cubic ZrO2 [Fm-3m], at 12 GPa
functional: rigid-ion Morse (force field)
lowest optical-branch frequency at the BZ center (negative for an imaginary mode): 484.3 cm-1

YPtBi [P42/mmc]
functional: SevenNet-0 (machine-learned potential)
lowest optical-branch frequency at the BZ center (negative for an imaginary mode): 59.09 cm-1

SnSi2Ge3 [Imm2], -0.5% uniaxial strain along [001]
functional: SevenNet-0 (machine-learned potential)
lowest optical-branch frequency at the BZ center (negative for an imaginary mode): 66.33 cm-1

Co2PtNi2 [R3m]
functional: SevenNet-l3i5 (machine-learned potential)
lowest optical-branch frequency at the BZ center (negative for an imaginary mode): 56.64 cm-1

TiO2-II [Pbcn]
functional: GFN1-xTB (tight binding)
lowest optical-branch frequency at the BZ center (negative for an imaginary mode): 138.6 cm-1

InAlSn2O6 [R3]
functional: MACE-MPA-0 (machine-learned potential)
lowest optical-branch frequency at the BZ center (negative for an imaginary mode): 76.24 cm-1

IrRh [P4/mmm], -1.5% biaxial strain in the (001) plane
functional: PBE
lowest optical-branch frequency at the BZ center (negative for an imaginary mode): 163.0 cm-1

FeV2NbO8 [C2/m]
functional: PET-OMat-S (machine-learned potential)
remark: not the ground state
lowest optical-branch frequency at the BZ center (negative for an imaginary mode): -125.7 cm-1

tetragonal SrC2, +1.5% uniaxial strain along [110]
functional: PBEsol
lowest optical-branch frequency at the BZ center (negative for an imaginary mode): 176.6 cm-1

VMoN2 [P-6m2], +2% biaxial strain in the (0001) plane, other dimensions held
functional: PBEsol
lowest optical-branch frequency at the BZ center (negative for an imaginary mode): 142.4 cm-1

MoSb [P-6m2]
functional: PET-MAD-S 1.6 (machine-learned potential)
lowest optical-branch frequency at the BZ center (negative for an imaginary mode): 224.7 cm-1

Ga2AsSb [P3m1]
functional: MACE-MPA-0 (machine-learned potential)
lowest optical-branch frequency at the BZ center (negative for an imaginary mode): 51.05 cm-1

Sn2GeSiO8 [Cmm2], +3% biaxial strain in the (010) plane
functional: PBE
lowest optical-branch frequency at the BZ center (negative for an imaginary mode): 73.89 cm-1

In2CO [P3m1]
functional: optB88-vdW
lowest optical-branch frequency at the BZ center (negative for an imaginary mode): 72.17 cm-1

CeAsO [P4/nmm]
functional: MACE-MPA-0 (machine-learned potential)
lowest optical-branch frequency at the BZ center (negative for an imaginary mode): 75.79 cm-1

rock-salt InN [Fm-3m], -0.75% uniaxial strain along [001]
functional: LDA
lowest optical-branch frequency at the BZ center (negative for an imaginary mode): 266.5 cm-1

Si [Ia-3]
functional: EDIP (force field)
lowest optical-branch frequency at the BZ center (negative for an imaginary mode): 97.09 cm-1

Ba2LaFeO6 [Fm-3m]
functional: PET-OMat-S (machine-learned potential)
lowest optical-branch frequency at the BZ center (negative for an imaginary mode): 57.65 cm-1

Sr2HfSnO6 [Fm-3m], at 4 GPa
functional: MACE-MPA-0 (machine-learned potential)
lowest optical-branch frequency at the BZ center (negative for an imaginary mode): -169.9 cm-1

TiTaRu2 [P4/mmm], +2% uniaxial strain along [001]
functional: PET-OMat-S (machine-learned potential)
lowest optical-branch frequency at the BZ center (negative for an imaginary mode): 122.2 cm-1

BaAl2TiO6 [P4/mmm]
functional: rigid-ion Morse (force field)
lowest optical-branch frequency at the BZ center (negative for an imaginary mode): -245.2 cm-1

MgZn2O3 [P3m1], +0.75% biaxial strain in the (0001) plane
functional: PET-MAD-S 1.6 (machine-learned potential)
lowest optical-branch frequency at the BZ center (negative for an imaginary mode): 83.28 cm-1

W3TaFe8 [P3m1]
functional: EAM (force field)
lowest optical-branch frequency at the BZ center (negative for an imaginary mode): 88.82 cm-1

CdSnO3 [R32], -3% biaxial strain in the (0001) plane
functional: MACE-MPA-0 (machine-learned potential)
lowest optical-branch frequency at the BZ center (negative for an imaginary mode): 84.21 cm-1